DFT-HSE06 run on Rb2SnMg2Te4 (space group C2/m, no. 12) finished: theoretical min. direct gap = 1.880 eV, directionally averaged hole effective mass (harmonic mean) = 0.633 m_e
DFT-HSE06 run on ordered Cd0.75Zn0.25Te (space group Amm2, no. 38), ε_[100] = +1.5%, uniaxial finished: theoretical min. direct gap = 1.534 eV, strain energy per atom = 1.042 meV atom⁻¹, uniaxial stress (tension positive) = 0.659 GPa
GW (G₀W₀@r²SCAN) run on monoclinic InNbO4 finished: theoretical min. direct gap = 4.958 eV
PBE0+SOC run on MgIn2SnAs4 (space group I-42m, no. 121), pressure: 1 GPa finished: theoretical min. direct gap = 1.440 eV